First-principles data

TiMo2NiB3 (Cmcm) by r2SCAN+rVV10 -> mean atomic volume 10.2 Å³/atom
ScZrN2 (R-3m) by r2SCAN -> mean atomic volume 11.7 Å³/atom
Zr4RhP (P4/mcc) by r2SCAN -> mean atomic volume 19.2 Å³/atom
Heusler Rh2MnGe (Fm-3m) by r2SCAN -> mean atomic volume 13.8 Å³/atom
Sc2RhIr (Fm-3m) by r2SCAN -> mean atomic volume 16.6 Å³/atom
Y2ScSi2 (P4/mbm) by r2SCAN+rVV10 -> mean atomic volume 22.1 Å³/atom
VMoB2 (Amm2) by r2SCAN -> mean atomic volume 9.7 Å³/atom
Pt2B (P-3m1) by PBE -> mean atomic volume 13.4 Å³/atom
Rb3Lu2(AsO4)3 (Ia-3d) by r2SCAN -> mean atomic volume 15.0 Å³/atom
Ag2HgGa2Te5 (Cm) by HSE06+D3 -> mean atomic volume 30.1 Å³/atom
ThOsBN (P4/nmm) by r2SCAN -> mean atomic volume 13.9 Å³/atom
PdGaSb (F-43m) by r2SCAN -> mean atomic volume 20.4 Å³/atom